Relaxed structures from a DFT study of one N2 molecule in amorphous GeO2

They can include metastable forms, forms that only their symmetry keeps from distorting, and reference structures, such as a clean host or a free molecule. Many lattices were held, and may come from another functional. Learned potentials proposed many of the starting structures, and made any amorphous part.

A cell of the film with one added N2 (36 Ge, 2 N and 72 O atoms), relaxed in r2SCAN+rVV10:
110
Lattice="11.8712 0.3366 -0.1429 0.3368 11.5012 -0.1644 -0.1429 -0.1642 11.8324" pbc="T T T"
Ge 5.867 9.533 -0.182
O 8.355 4.324 -0.125
O 2.411 9.64 -0.107
O 5.748 3.365 0.039
Ge 3.227 8.112 0.114
O 10.603 2.646 0.379
O 3.284 2.267 0.538
O 7.385 9.645 0.643
Ge 8.994 5.753 0.721
O 4.852 8.417 0.701
Ge 12.044 11.3 1.015
O 7.915 1.775 1.05
O 2.458 7.128 1.327
O 1.141 3.565 1.428
O 1.122 0.614 1.476
Ge 6.561 2.811 1.454
O 7.658 6.574 1.52
Ge 11.299 3.729 1.597
O 10.529 11.759 1.734
Ge 2.044 2.06 1.752
O 10.304 5.158 1.774
O 4.809 5.653 1.871
O 9.526 8.843 2.138
O 0.431 9.546 2.18
Ge 7.948 9.589 2.303
Ge 8.705 0.957 2.392
O 5.469 1.828 2.401
O 7.14 4.076 2.525
Ge 6.462 5.674 2.518
Ge 3.493 6.576 2.626
O 8.033 11.223 2.904
Ge 11.038 9.12 3
O 11.544 2.884 3.128
O 11.67 7.488 3.175
O 2.81 1.832 3.318
O 4.169 7.995 3.424
O 6.894 8.978 3.536
O 2.301 5.751 3.647
O 8.908 2.042 3.747
Ge 4.455 2.265 3.748
N 8.931 6.149 3.996
O 6.326 6.323 4.14
O 4.445 3.989 4.178
Ge 5.701 7.972 4.272
Ge 10.42 2.612 4.415
Ge 1.073 6.746 4.428
N 9.372 7.091 4.386
O 10.639 9.943 4.523
O 1.786 8.301 4.871
O 5.115 1.493 5.191
O 10.036 4.13 5.21
O 11.081 1.529 5.627
O 7.182 3.55 5.605
Ge 3.854 4.472 5.771
O 0.288 6.002 5.825
O 3.849 6.218 5.836
O 5.472 8.459 5.94
O 2.2 3.976 6.023
Ge 8.693 4.043 6.336
Ge 10.468 9.727 6.263
Ge 5.974 2.508 6.363
Ge 1.777 9.051 6.44
O 2.309 10.711 6.375
O 9.323 8.475 6.742
Ge 4.403 7.463 6.936
O 4.8 3.664 7.009
Ge 1.082 4.929 6.971
O 8.445 5.64 6.985
O 12.029 9.324 6.959
O 9.872 11.229 6.988
Ge 10.23 1.346 7.17
O 9.073 2.673 7.407
O 6.649 1.41 7.542
O 2.99 8.329 7.526
O 2.124 1.613 7.757
O 0.09 3.726 7.762
Ge 9.15 7.057 7.75
Ge 2.832 11.423 7.895
O 1.93 5.902 8.166
O 5.316 6.654 8.17
O 4.473 10.91 8.304
O 11.333 1.493 8.524
Ge 0.767 2.333 8.623
O 10.655 6.633 8.553
O 8.03 7.4 9.039
Ge 7.124 1.866 9.183
O 6.546 3.539 9.281
O 1.864 10.976 9.312
Ge 6.362 7.166 9.47
O 0.714 8.297 9.601
Ge 1.566 6.746 9.655
O 3.984 1.689 9.791
O 8.722 1.833 9.946
O 10.382 4.162 9.937
Ge 4.764 0.14 9.957
O 6.475 0.48 10.042
O 5.914 8.76 10.016
Ge 10.74 5.87 10.147
O 1.33 2.778 10.227
O 3.769 4.316 10.353
O 3.117 7.09 10.409
Ge 1.164 9.799 10.386
Ge 5.535 4.302 10.509
O 0.56 5.733 10.697
O 6.153 5.934 10.712
Ge 3.008 2.767 10.76
Ge 9.402 3.087 10.936
O 11.67 10.813 11.127
O 4.829 10.846 11.335
O 9.667 6.591 11.355

A cell of the film with one added N2 (36 Ge, 2 N and 72 O atoms), relaxed in r2SCAN+rVV10:
110
Lattice="11.8669 0.0564 -0.0506 0.0564 12.0589 -0.1648 -0.0507 -0.1647 12.2293" pbc="T T T"
O 11.415 9.012 -0.12
Ge 1.874 4.722 -0.033
Ge 8.583 6.634 -0.029
O 1.724 0.505 0.144
Ge 7.886 3.45 0.209
Ge 11.707 7.201 0.157
O 7.687 5.174 0.282
O 10.193 6.405 0.585
O 4.922 7.256 0.599
Ge 6.142 8.501 0.77
O 1.016 5.965 0.852
O 7.78 7.902 0.89
O 2.221 3.4 1.07
Ge 11.508 9.741 1.461
O 3.689 11.19 1.527
Ge 2.101 11.941 1.579
O 7.552 2.774 1.779
O 0.85 10.812 2.042
O 11.81 8.039 2.065
O 10.012 10.33 2.1
O 5.835 9.401 2.236
Ge 2.534 2.87 2.693
Ge 4.353 10.147 2.78
O 2.047 1.19 2.905
O 4.256 3.074 2.995
O 3.022 9.031 3.039
O 9.094 0.721 3.103
N 6.462 5.727 3.162
Ge 8.009 2.073 3.295
N 5.646 6.441 3.412
Ge 9.597 11.224 3.561
O 2.428 6.435 3.743
Ge 11.196 7.456 3.655
O 9.468 7.711 3.682
O 1.589 3.647 3.947
O 11.532 5.77 3.951
O 6.516 1.586 4.079
O 4.877 11.09 4.142
O 8.243 10.326 4.236
O 8.872 3.229 4.307
Ge 2.248 8.097 4.282
Ge 5.088 2.546 4.444
Ge 1.315 5.273 4.465
O 0.5 8.384 4.613
O 10.877 11.196 4.78
Ge 8.649 8.741 4.879
O 5.506 3.995 5.341
O 3.984 1.566 5.396
Ge 4.033 11.889 5.45
O 7.126 8.127 5.453
O 2.451 11.18 5.685
O 2.871 8.407 5.885
Ge 9.19 2.971 6.007
O 9.933 8.83 6.083
O 1.619 5.372 6.177
Ge 10.848 10.322 6.338
O 10.425 4.128 6.44
O 9.817 1.424 6.56
O 7.554 5.636 6.653
Ge 6.51 4.218 6.767
Ge 2.223 9.791 6.785
O 7.676 2.934 6.921
O 4.788 11.467 6.944
Ge 6.922 7.253 6.961
O 0.523 9.996 7.118
O 7.382 0.045 7.205
O 5.203 7.02 7.279
O 10.024 11.102 7.678
Ge 8.976 0.466 7.779
Ge 1.5 6.045 7.776
Ge 11.148 4.007 8.036
Ge 6.033 11.854 8.053
O 0.604 2.793 8.238
O 5.478 4.309 8.174
O 1.277 7.729 8.204
O 7.749 8.161 8.185
O 3.211 9.736 8.225
O 11.824 5.568 8.355
Ge 4.683 5.843 8.5
O 2.968 5.532 8.583
O 10.454 8.453 8.907
O 6.191 10.432 9.057
O 5.553 1.162 9.242
O 9.896 3.66 9.223
O 8.751 1.09 9.418
Ge 8.845 8.259 9.538
Ge 0.196 8.152 9.58
O 2.344 1.286 9.824
Ge 0.937 2.307 9.903
Ge 2.734 9.545 9.896
O 5.262 6.442 10.042
O 0.985 9.665 10.05
Ge 9.835 2.214 10.237
O 11.399 1.439 10.38
O 8.605 6.795 10.477
O 8.5 9.685 10.516
O 0.244 6.813 10.72
Ge 6.896 10.382 10.654
O 3.589 10.868 10.661
O 3.036 8.052 10.777
O 0.98 3.777 10.868
Ge 5.892 1.262 10.966
Ge 2.982 0.418 11.208
O 6.624 2.802 11.278
Ge 4.079 6.747 11.306
O 6.899 -0.074 11.546
O 3.309 5.204 11.554
O 5.862 9.309 11.564
O 4.364 1.278 11.842
O 9.375 2.672 11.86

A cell of the film with one added N2 (36 Ge, 2 N and 72 O atoms), relaxed in r2SCAN+rVV10:
110
Lattice="11.8669 0.0564 -0.0506 0.0564 12.0589 -0.1648 -0.0507 -0.1647 12.2293" pbc="T T T"
O 11.438 9.017 -0.107
Ge 1.886 4.724 -0.027
Ge 8.576 6.641 -0.017
O 1.703 0.541 0.148
Ge 7.851 3.453 0.198
Ge 11.715 7.204 0.164
O 7.685 5.177 0.309
O 10.191 6.425 0.591
O 4.916 7.251 0.597
Ge 6.13 8.499 0.789
O 1.018 5.961 0.859
O 7.769 7.904 0.906
O 2.283 3.416 1.076
Ge 11.516 9.748 1.475
O 3.65 11.148 1.462
Ge 2.092 11.96 1.575
N 11.357 2.217 1.84
O 7.551 2.768 1.774
N 10.942 3.244 1.948
O 11.83 8.046 2.079
O 10.001 10.301 2.103
O 0.813 10.868 2.058
O 5.793 9.373 2.266
Ge 2.607 2.883 2.696
Ge 4.315 10.164 2.76
O 2.167 1.189 2.918
O 4.322 3.098 3.002
O 2.974 9.067 3.05
O 9.061 0.687 3.087
Ge 8.009 2.063 3.288
Ge 9.578 11.2 3.557
Ge 11.207 7.438 3.655
O 9.477 7.672 3.679
O 2.468 6.461 3.775
O 1.655 3.657 3.949
O 11.574 5.755 3.937
O 6.533 1.587 4.103
O 4.817 11.176 4.081
O 8.23 10.289 4.229
O 8.894 3.208 4.295
Ge 2.24 8.121 4.306
Ge 5.131 2.583 4.467
Ge 1.357 5.28 4.467
O 0.49 8.368 4.639
O 10.857 11.184 4.777
Ge 8.648 8.705 4.866
O 5.592 4.053 5.31
O 7.13 8.07 5.433
Ge 4.02 11.942 5.438
O 4.03 1.628 5.451
O 2.429 11.257 5.697
O 2.879 8.476 5.891
Ge 9.203 2.955 5.997
O 9.927 8.808 6.076
O 1.636 5.373 6.185
Ge 10.828 10.307 6.332
O 10.446 4.107 6.419
O 9.815 1.4 6.544
O 7.601 5.638 6.744
Ge 6.542 4.229 6.783
Ge 2.217 9.857 6.785
O 7.693 2.929 6.92
O 4.797 11.434 6.898
Ge 6.932 7.252 6.973
O 0.511 10.016 7.112
O 7.361 0.031 7.194
O 5.21 7.006 7.272
O 9.989 11.077 7.669
Ge 8.956 0.451 7.758
Ge 1.504 6.054 7.78
Ge 11.151 4.014 8.024
Ge 6.012 11.834 8.041
O 0.605 2.801 8.245
O 5.469 4.295 8.162
O 1.274 7.736 8.207
O 7.739 8.194 8.186
O 3.191 9.787 8.232
O 11.821 5.576 8.345
Ge 4.687 5.836 8.497
O 2.97 5.542 8.592
O 10.446 8.447 8.916
O 6.164 10.424 9.066
O 5.53 1.147 9.226
O 9.886 3.664 9.196
O 8.735 1.087 9.391
Ge 8.834 8.264 9.544
Ge 0.191 8.151 9.584
O 2.325 1.287 9.824
Ge 0.922 2.313 9.912
Ge 2.723 9.555 9.9
O 5.27 6.444 10.036
O 0.974 9.667 10.053
Ge 9.812 2.217 10.205
O 11.377 1.449 10.376
O 8.583 6.802 10.487
O 8.488 9.692 10.518
O 0.242 6.813 10.725
Ge 6.883 10.387 10.659
O 3.569 10.873 10.679
O 3.044 8.058 10.764
O 0.962 3.766 10.902
Ge 5.871 1.265 10.95
Ge 2.962 0.424 11.212
O 6.577 2.817 11.274
Ge 4.083 6.751 11.297
O 6.895 -0.059 11.528
O 3.301 5.212 11.527
O 5.856 9.33 11.596
O 4.352 1.278 11.838
O 9.323 2.672 11.815

A cell of the film with one added N2 (36 Ge, 2 N and 72 O atoms), relaxed in r2SCAN+rVV10:
110
Lattice="11.8669 0.0564 -0.0506 0.0564 12.0589 -0.1648 -0.0507 -0.1647 12.2293" pbc="T T T"
N 10.111 12.024 -0.179
O 11.413 8.986 -0.069
Ge 1.883 4.715 -0.029
Ge 8.567 6.645 -0.003
O 1.702 0.52 0.128
Ge 7.878 3.484 0.185
Ge 11.697 7.175 0.167
O 7.647 5.2 0.342
O 10.178 6.392 0.602
O 4.946 7.246 0.609
N 10.686 0.58 0.666
Ge 6.142 8.513 0.795
O 1.009 5.945 0.857
O 7.786 7.93 0.913
O 2.2 3.384 1.072
Ge 11.52 9.691 1.525
O 3.654 11.186 1.486
Ge 2.069 11.947 1.562
O 7.618 2.714 1.727
O 11.826 7.992 2.112
O 0.84 10.805 2.057
O 10.026 10.207 2.227
O 5.797 9.396 2.264
Ge 2.546 2.862 2.692
Ge 4.315 10.176 2.766
O 2.037 1.186 2.901
O 4.276 3.031 2.96
O 9.072 0.653 3.098
O 2.986 9.065 3.054
Ge 8.028 2.04 3.269
Ge 9.588 11.189 3.619
Ge 11.203 7.43 3.704
O 2.46 6.473 3.776
O 9.471 7.649 3.757
O 1.66 3.66 3.975
O 11.576 5.752 4
O 6.53 1.585 4.054
O 4.821 11.17 4.097
O 8.917 3.186 4.266
Ge 2.239 8.131 4.314
O 8.228 10.297 4.287
Ge 5.12 2.569 4.424
Ge 1.371 5.284 4.492
O 0.489 8.386 4.657
O 10.856 11.215 4.847
Ge 8.644 8.711 4.919
O 5.585 4.052 5.246
O 4.044 1.624 5.447
O 7.113 8.091 5.467
Ge 4.032 11.94 5.455
O 2.437 11.269 5.728
O 2.881 8.487 5.898
Ge 9.211 2.965 5.977
O 9.919 8.833 6.132
O 1.714 5.39 6.198
O 10.459 4.129 6.359
Ge 10.83 10.326 6.394
O 9.839 1.437 6.582
Ge 6.52 4.227 6.73
O 7.573 5.64 6.721
Ge 2.223 9.862 6.805
O 7.683 2.936 6.867
O 4.83 11.429 6.901
Ge 6.913 7.251 6.992
O 7.396 0.045 7.212
O 0.52 10.015 7.152
O 5.195 7.01 7.312
O 10.02 11.12 7.736
Ge 8.978 0.488 7.795
Ge 1.53 6.067 7.791
Ge 11.172 4.051 7.96
Ge 6.038 11.839 8.046
O 5.444 4.27 8.108
O 0.657 2.873 8.188
O 1.31 7.748 8.235
O 7.747 8.172 8.202
O 3.201 9.8 8.25
O 11.81 5.625 8.289
Ge 4.688 5.807 8.513
O 2.967 5.534 8.64
O 10.457 8.457 8.929
O 9.886 3.719 9.111
O 6.188 10.426 9.064
O 5.542 1.149 9.227
O 8.728 1.157 9.412
Ge 0.201 8.148 9.595
Ge 8.844 8.256 9.555
O 2.327 1.283 9.8
Ge 0.956 2.354 9.85
Ge 2.742 9.544 9.917
O 5.293 6.374 10.06
O 0.994 9.647 10.101
Ge 9.824 2.311 10.167
O 11.383 1.519 10.278
O 8.598 6.793 10.5
O 8.49 9.678 10.53
O 0.231 6.801 10.728
Ge 6.892 10.386 10.664
O 3.582 10.873 10.689
O 1.004 3.8 10.847
O 3.088 8.038 10.759
Ge 5.881 1.272 10.952
Ge 2.965 0.429 11.195
O 6.618 2.813 11.263
Ge 4.111 6.727 11.315
O 6.889 -0.061 11.538
O 3.33 5.194 11.593
O 5.86 9.328 11.594
O 4.348 1.302 11.817
O 9.389 2.843 11.771

A cell of the film with one added N2 (36 Ge, 2 N and 72 O atoms), relaxed in r2SCAN+rVV10:
110
Lattice="11.8669 0.0564 -0.0506 0.0564 12.0589 -0.1648 -0.0507 -0.1647 12.2293" pbc="T T T"
Ge 1.876 4.741 -0.062
O 11.47 9.04 -0.115
Ge 8.597 6.641 -0.044
O 1.714 0.482 0.125
Ge 11.733 7.227 0.141
Ge 7.897 3.448 0.232
O 7.72 5.174 0.29
O 10.212 6.44 0.564
O 4.939 7.202 0.57
O 1.045 5.993 0.834
Ge 6.134 8.467 0.779
O 7.784 7.9 0.879
O 2.267 3.406 1.009
Ge 11.534 9.751 1.476
O 3.701 11.18 1.514
Ge 2.116 11.942 1.564
O 7.572 2.816 1.822
O 11.833 8.047 2.069
O 10.022 10.302 2.109
O 0.844 10.852 2.068
O 5.802 9.326 2.263
Ge 2.616 2.882 2.624
Ge 4.351 10.147 2.784
O 2.096 1.214 2.859
O 4.343 3.023 2.91
O 9.106 0.697 3.072
O 2.985 9.077 3.053
Ge 8.038 2.055 3.305
Ge 11.201 7.44 3.64
Ge 9.59 11.206 3.558
O 2.464 6.472 3.74
O 9.473 7.68 3.675
O 1.72 3.697 3.883
O 11.569 5.754 3.896
O 6.551 1.544 4.083
O 4.907 11.085 4.141
O 8.233 10.3 4.218
O 8.888 3.196 4.338
Ge 2.233 8.122 4.29
Ge 5.129 2.53 4.398
Ge 1.356 5.29 4.425
O 0.481 8.372 4.626
O 10.847 11.178 4.798
Ge 8.645 8.716 4.86
N 0.109 1.73 5.08
O 5.556 4.01 5.245
O 4.006 1.569 5.35
O 7.124 8.082 5.416
Ge 4.041 11.892 5.435
O 2.482 11.119 5.626
N 0.951 1.506 5.771
O 2.845 8.38 5.903
Ge 9.156 2.948 6.046
O 9.918 8.807 6.08
O 1.58 5.344 6.153
Ge 10.821 10.302 6.353
O 10.362 4.131 6.486
O 9.776 1.41 6.627
Ge 6.478 4.217 6.731
O 7.545 5.622 6.692
Ge 2.214 9.784 6.784
O 7.621 2.916 6.925
Ge 6.909 7.246 6.944
O 4.728 11.533 6.978
O 0.52 10.057 7.112
O 7.352 0.008 7.239
O 5.184 7.025 7.236
Ge 1.459 6.062 7.734
O 9.986 11.064 7.697
Ge 8.94 0.43 7.822
Ge 11.102 4.036 8.072
O 5.389 4.3 8.095
O 1.234 7.75 8.148
Ge 5.996 11.849 8.084
O 7.729 8.173 8.163
O 3.212 9.718 8.216
O 0.568 2.833 8.261
O 11.783 5.604 8.336
Ge 4.643 5.852 8.45
O 2.924 5.577 8.56
O 10.438 8.468 8.899
O 6.143 10.42 9.082
O 5.55 1.16 9.278
O 9.868 3.662 9.272
O 8.734 1.067 9.456
Ge 8.826 8.259 9.518
Ge 0.187 8.166 9.551
O 2.344 1.341 9.834
Ge 0.916 2.33 9.915
Ge 2.736 9.556 9.89
O 5.246 6.453 9.985
O 0.986 9.674 10.021
Ge 9.824 2.196 10.26
O 11.395 1.43 10.379
O 8.594 6.793 10.459
O 8.475 9.677 10.506
O 3.587 10.895 10.629
O 0.247 6.835 10.699
Ge 6.872 10.37 10.671
O 3.046 8.077 10.791
O 0.92 3.799 10.881
Ge 5.891 1.256 11.001
Ge 2.975 0.438 11.197
O 6.623 2.796 11.316
Ge 4.084 6.747 11.271
O 3.295 5.208 11.478
O 6.892 -0.09 11.569
O 5.841 9.308 11.596
O 4.358 1.273 11.867
O 9.374 2.636 11.89

A cell of the film with one added N2 (36 Ge, 2 N and 72 O atoms), relaxed in r2SCAN+rVV10:
110
Lattice="11.8669 0.0564 -0.0506 0.0564 12.0589 -0.1648 -0.0507 -0.1647 12.2293" pbc="T T T"
O 11.486 9.012 -0.056
Ge 1.892 4.716 0.002
Ge 8.604 6.613 -0.003
O 1.724 0.343 0.222
Ge 11.739 7.196 0.186
Ge 7.881 3.433 0.322
O 7.714 5.16 0.355
O 10.223 6.387 0.583
O 4.967 7.173 0.644
O 1.063 5.979 0.884
O 7.813 7.887 0.92
Ge 6.157 8.442 0.853
O 2.234 3.363 1.068
Ge 11.556 9.707 1.542
O 3.771 11.189 1.719
Ge 2.148 11.867 1.68
O 7.571 2.818 1.919
O 11.806 7.994 2.118
O 10.059 10.326 2.149
O 0.934 10.711 2.177
O 5.86 9.29 2.35
Ge 2.574 2.833 2.687
O 2.018 1.179 2.92
Ge 4.417 10.084 2.932
O 4.304 2.976 2.964
O 3.074 8.972 3.136
O 9.119 0.694 3.157
Ge 8.025 2.031 3.392
Ge 9.611 11.194 3.615
Ge 11.19 7.408 3.702
O 9.464 7.665 3.719
O 2.431 6.404 3.792
O 1.671 3.643 3.944
O 11.536 5.721 3.984
O 6.529 1.491 4.133
Ge 2.237 8.057 4.346
O 8.252 10.287 4.268
O 4.987 10.929 4.347
Ge 5.093 2.459 4.442
O 8.845 3.184 4.433
Ge 1.322 5.235 4.497
O 0.486 8.35 4.659
Ge 8.647 8.699 4.912
O 10.863 11.155 4.858
N 0.153 1.684 5.239
O 3.949 1.464 5.328
O 5.502 3.928 5.319
O 7.12 8.075 5.465
Ge 4.04 11.811 5.539
O 2.504 10.983 5.671
N 0.987 1.398 5.916
O 2.801 8.258 5.986
Ge 9.13 2.928 6.137
O 9.931 8.774 6.122
O 1.563 5.279 6.224
Ge 10.818 10.277 6.41
O 10.349 4.099 6.57
O 9.74 1.375 6.686
O 7.505 5.594 6.702
Ge 6.441 4.186 6.785
Ge 2.191 9.678 6.858
O 7.598 2.902 7.02
Ge 6.901 7.225 6.984
O 0.513 10.052 7.186
O 4.623 11.644 7.155
O 7.306 -0.003 7.32
O 5.177 7.031 7.293
O 9.945 11.022 7.741
Ge 1.445 6.041 7.785
Ge 8.91 0.396 7.886
Ge 11.096 4.004 8.153
O 5.362 4.305 8.154
O 1.19 7.734 8.175
O 7.731 8.144 8.203
Ge 5.967 11.859 8.194
O 0.548 2.784 8.345
O 3.224 9.614 8.271
O 11.781 5.572 8.406
Ge 4.632 5.865 8.51
O 2.912 5.602 8.631
O 10.426 8.461 8.963
O 6.138 10.414 9.165
O 5.556 1.165 9.403
O 9.86 3.634 9.352
O 8.735 1.028 9.526
Ge 0.176 8.152 9.605
Ge 8.811 8.24 9.57
O 2.328 1.307 9.941
Ge 0.905 2.306 10.004
O 5.243 6.456 10.045
Ge 2.75 9.508 9.951
O 1 9.647 10.07
Ge 9.811 2.166 10.338
O 11.387 1.416 10.494
O 8.581 6.766 10.5
O 8.462 9.651 10.567
O 0.251 6.815 10.743
O 3.604 10.86 10.661
Ge 6.867 10.354 10.754
O 0.936 3.798 10.931
O 3.043 8.049 10.892
Ge 5.873 1.229 11.128
Ge 2.962 0.379 11.283
O 6.571 2.781 11.448
Ge 4.096 6.721 11.351
O 3.326 5.172 11.564
O 6.896 -0.112 11.667
O 5.836 9.295 11.684
O 4.334 1.208 11.983
O 9.341 2.6 11.963

A cell of the film with one added N2 (36 Ge, 2 N and 72 O atoms), relaxed in r2SCAN+rVV10:
110
Lattice="11.8669 0.0564 -0.0506 0.0564 12.0589 -0.1648 -0.0507 -0.1647 12.2293" pbc="T T T"
O 11.366 8.93 -0.152
N 10.71 11.603 -0.055
Ge 8.585 6.62 -0.047
O 1.704 0.499 0.081
Ge 7.889 3.476 0.119
Ge 11.71 7.132 0.149
O 7.632 5.189 0.269
O 10.188 6.339 0.567
O 4.961 7.22 0.559
Ge 6.159 8.486 0.728
O 1.014 5.888 0.836
O 7.806 7.915 0.858
O 2.228 3.348 1.013
Ge 11.524 9.707 1.405
O 3.688 11.192 1.43
Ge 2.092 11.925 1.514
O 7.635 2.706 1.661
O 11.849 7.995 2.017
O 0.891 10.749 2
O 5.837 9.405 2.179
O 10.062 10.163 2.212
Ge 2.572 2.837 2.636
Ge 4.36 10.178 2.701
O 2.033 1.169 2.852
O 4.309 2.969 2.879
O 9.142 0.647 2.983
O 3.048 9.057 3.007
Ge 8.084 2.026 3.189
Ge 11.24 7.442 3.619
Ge 9.64 11.199 3.567
O 2.499 6.479 3.716
O 9.509 7.656 3.722
O 1.711 3.664 3.92
O 11.614 5.761 3.91
O 6.594 1.567 3.99
O 4.875 11.177 4.023
O 8.976 3.179 4.176
Ge 5.172 2.543 4.343
Ge 2.274 8.136 4.258
O 8.277 10.326 4.251
Ge 1.403 5.291 4.421
O 0.523 8.401 4.57
O 10.903 11.248 4.799
Ge 8.695 8.735 4.879
O 5.62 4.045 5.141
O 4.105 1.613 5.391
O 7.157 8.132 5.432
Ge 4.076 11.929 5.385
O 2.479 11.258 5.649
Ge 9.249 2.979 5.893
O 2.896 8.476 5.856
O 1.711 5.414 6.133
O 9.965 8.865 6.094
O 10.488 4.145 6.294
Ge 10.873 10.36 6.348
O 9.86 1.447 6.5
Ge 6.547 4.238 6.628
O 7.594 5.653 6.622
O 7.713 2.949 6.768
Ge 2.259 9.869 6.75
O 4.866 11.393 6.824
Ge 6.954 7.264 6.942
O 7.417 0.042 7.144
O 0.56 10.036 7.104
O 5.238 7.033 7.277
Ge 8.994 0.512 7.72
Ge 1.556 6.083 7.733
O 10.06 11.16 7.686
Ge 11.193 4.064 7.9
O 5.471 4.272 8.007
Ge 6.062 11.822 7.976
O 0.666 2.87 8.128
O 11.842 5.631 8.242
O 1.339 7.754 8.213
O 7.807 8.152 8.162
O 3.226 9.818 8.202
Ge 4.723 5.803 8.447
O 3.001 5.535 8.561
O 10.505 8.467 8.926
O 6.212 10.398 8.981
O 9.906 3.74 9.051
O 5.547 1.121 9.163
O 8.719 1.202 9.322
Ge 8.887 8.252 9.527
Ge 0.243 8.125 9.596
O 2.315 1.252 9.741
Ge 0.96 2.344 9.788
Ge 2.78 9.536 9.868
O 5.324 6.322 10.011
Ge 9.826 2.329 10.103
O 1.036 9.63 10.096
O 11.379 1.521 10.213
O 8.641 6.786 10.462
O 8.501 9.683 10.485
Ge 6.882 10.355 10.592
O 3.611 10.87 10.647
O 0.292 6.766 10.714
O 3.139 8.019 10.682
O 1.02 3.779 10.797
Ge 5.878 1.252 10.888
Ge 2.965 0.419 11.144
O 6.644 2.78 11.191
Ge 4.138 6.699 11.257
O 6.85 -0.102 11.485
O 3.335 5.181 11.539
O 5.868 9.263 11.499
O 4.342 1.317 11.746
O 9.412 2.873 11.71
N 9.819 -0.013 11.842
Ge 1.847 4.522 12.154

A cell of the film with one added N2 (36 Ge, 2 N and 72 O atoms), relaxed in r2SCAN+rVV10:
110
Lattice="12.3282 -0.2045 -0.2751 -0.2056 11.8077 -0.1257 -0.2774 -0.1251 11.403" pbc="T T T"
O 7.528 10.113 -0.053
O 10.751 0.049 0.076
O 0.956 1.556 0.234
O 3.456 6.508 0.192
O 7.381 1.306 0.437
O 5.722 8.031 0.351
Ge 7.399 8.461 0.578
Ge 10.075 4.522 0.697
O 11.22 3.207 0.755
Ge 1.332 9.061 0.95
O 0.745 10.684 0.854
O 4.698 2.959 1.113
O 0.799 5.727 1.119
Ge 4.202 7.772 1.183
O 8.56 3.849 1.292
O 3.057 9.121 1.319
Ge 0.256 2.467 1.579
O 10.481 5.981 1.634
Ge 10.516 0.213 1.832
Ge 8.041 2.236 1.772
Ge 12.153 6.406 2.014
O 0.315 8.294 2.199
O 7.985 8.333 2.197
O 10.378 10.355 2.228
O 11.949 1.054 2.423
O 1.54 3.293 2.371
O 9.183 1.12 2.481
O 4.809 0.342 2.574
Ge 5.087 2.094 2.599
O 4.711 7.512 2.839
O 3.043 5.453 2.913
O 6.78 2.422 2.965
Ge 1.637 4.627 3.518
Ge 8.917 7.879 3.602
O 5.939 9.919 3.697
O 5.768 5.028 3.752
O 0.284 5.735 3.751
Ge 4.364 6.121 3.848
O 10.628 8.209 3.797
Ge 11.084 9.933 3.775
O 4.13 2.79 3.88
O 8.605 6.173 3.894
Ge 4.734 11.172 3.906
N 10.38 3.45 4.085
O 0.478 10.138 4.289
O 3.252 10.337 4.336
O 1.952 0.928 4.53
Ge 7.108 5.705 4.667
O 10.322 11.201 4.748
O 8.284 8.924 4.888
Ge 2.845 2.368 4.993
N 10.759 3.011 5.033
Ge 6.541 8.938 5.024
Ge 1.785 11.077 4.955
O 1.839 3.795 5.061
O 6.186 7.195 5.08
O 5.515 0.445 5.296
O 3.591 6.404 5.409
O 7.601 4.632 5.951
Ge 10.77 -0.175 6.546
O 5.868 9.607 6.498
O 3.534 2.079 6.579
O 1.785 10.889 6.704
Ge 5.062 1.221 6.788
O -0.024 0.919 6.869
O 4.935 4.424 6.905
Ge 4.155 5.99 7.018
O 9.531 0.9 7.198
O 6.492 2.184 7.177
Ge 6.575 3.947 7.222
O 10.512 10.053 7.194
O 3.289 8.534 7.308
Ge 4.998 8.723 7.747
O 1.181 3.411 7.81
O 9.842 3.78 7.811
O 5.384 7.011 7.785
Ge 1.976 9.552 7.837
O 4.601 0.086 8.046
O 2.791 5.757 8.067
O 0.457 8.733 8.108
Ge 0.574 1.824 8.251
O 9.133 6.573 8.294
Ge 9.904 2.123 8.415
Ge 11.458 9.455 8.54
O 7.266 4.519 8.727
O 7.941 9.152 8.672
Ge 2.172 4.356 8.904
Ge 8.979 4.912 8.857
O 1.948 1.179 9.07
O 11.51 1.814 9.059
O 7.208 0.002 9.234
Ge 3.313 0.122 9.256
O 5.259 9.529 9.273
O 2.512 10.299 9.339
Ge 8.912 7.892 9.425
Ge 6.863 10.166 9.64
O -0.254 11.136 9.555
O 10.518 8.571 9.716
O 8.767 2.218 9.758
O 5.834 2.568 9.863
O 3.343 3.595 9.966
O 1.019 5.151 9.96
Ge 7.207 1.505 10.126
O 9.677 4.971 10.458
O 3.97 0.721 10.761
Ge 4.343 2.448 10.816
O 8.135 7.351 10.912
O 0.886 7.924 10.909
Ge 1.462 6.268 11.202
Ge -0.14 -0.099 11.329
